First-principles data

Ba2Sn3S8 (barium tin sulfide) (space group C2/m, no. 12), temperature: 300 K by r2SCAN+rVV10 -> median phonon MFP for thermal transport 43 nm, median speed of heat-carrying phonons 2.2 km s⁻¹, median phonon lifetime (heat-carrying modes) 19 ps